Computed values

rhombohedral NaScIn<sub>2</sub>Cl<sub>6</sub> [R3, No. 146], neutral interstitial In, 30 atoms per supercell, pure elements as reference
functional: PET-OMat-S (machine-learned potential)
defect formation energy: 1.2 eV

rhombohedral Y<sub>8</sub>C<sub>3</sub>NSe<sub>4</sub> [R-3m, No. 166]
functional: v2-sregTM
density of states within about 0.4 eV of the Fermi level: 0.169 states/eV per atom

orthorhombic ordered Mg<sub>0.4</sub>Cd<sub>0.6</sub>S [Imm2, No. 44]
functional: r2SCAN+D4
volume: 24 Å³ per atom

rhombohedral Lu<sub>8</sub>O<sub>8</sub>H<sub>7</sub>F [R3m, No. 160]
functional: DFT (r2SCAN)
mean electron mass: 0.86 electron masses

Y8CoAg2 [C2/m]
functional: DFT (r2SCAN)
energy of formation: -0.1 eV per atom

tetragonal EuPdGe<sub>3</sub> (1 0 0) [I4mm, No. 107], film thickness 8.9 Å
functional: HISS
remark: doubtful: it includes the strain energy of another functional's geometry
surface energy: 0.8 J/m²

orthorhombic VSe<sub>5</sub> [Cmcm, No. 63], ultrathin sheet, 1L nanosheet
functional: rVV10
work function: 4.7 eV

tetragonal Ti<sub>2</sub>CoGa (1 1 0) [P4/mmm, No. 123], film thickness 9.8 Å
functional: DFT (LDA)
remark: doubtful: it includes the strain energy of another functional's geometry
surface energy: 2.0 J/m²

trigonal KGeO<sub>6</sub>I (11-20) [P312, No. 149], film thickness 10.1 Å
functional: r2SCAN+rVV10
ionization potential: 7.0 eV

rhombohedral Pd<sub>8</sub>AuSn<sub>6</sub> [R-3, No. 148]
functional: OFR2
density of states within about 0.4 eV of the Fermi level: 0.396 states/eV per atom

monoclinic Cs<sub>2</sub>BaCd<sub>2</sub>O<sub>4</sub> (0 1 0) [C2/m, No. 12], film thickness 7.9 Å
functional: SCAN+rVV10
ionization potential: 3.7 eV

tetragonal MgAu<sub>5</sub>Cu<sub>4</sub> [P4/mmm, No. 123]
functional: PET-OMat-S (machine-learned potential)
volume: 15 Å³ per atom